Computed values

Compound, Symmetry, Theory, Volume [Å³/atom]
MgGeNP, P3m1, DFT-PBEsol, 16.7